Calculated properties

* amorphous In-Ga-Zn-O (In:Ga:Zn = 2:3:1), O atom (bonded to 1 In and 2 Ga; to 2 In and 2 Ga without the defect; 2.75 Å from the defect) at an O vacancy holding one H (charge +1; as H on metal; the missing O was bonded to 2 In and 2 Ga; nearest metals In at 2.1 Å, Ga at 2.2 Å, Ga at 2.4 Å, In at 2.5 Å and Zn at 2.9 Å): DFT (r2SCAN) (remark: not checked against measurements; a learned potential made the glass; without the cell's charged background, about 0.2 eV higher per unit of positive charge; with the core hole its sign may differ) initial-state O 1s core-level binding energy shift relative to the O average in the defect-free film -0.66 eV, initial-state O 1s core-level binding energy shift relative to the same atom in the defect-free structure -0.08 eV
* amorphous In-Ga-Zn oxide (In:Ga:Zn = 1:4:1), O atom (bonded to 1 Ga and 2 Zn; 2.76 Å from the defect) at an O vacancy holding two H (charge +2; as one H on metal and a hydroxyl; the missing O was bonded to 3 Ga; nearest metals Ga at 1.5 Å, Zn at 2.9 Å, Ga at 3.0 Å, Ga at 3.0 Å and Ga at 3.0 Å): DFT (r2SCAN) (remark: not checked against measurements; a learned potential made the glass; includes a lasting rearrangement of the glass; without the cell's charged background, about 0.2 eV higher per unit of positive charge; with the core hole its sign may differ) initial-state O 1s core-level binding energy shift relative to the O average in the defect-free film 0.14 eV, initial-state O 1s core-level binding energy shift relative to the same atom in the defect-free structure 0.45 eV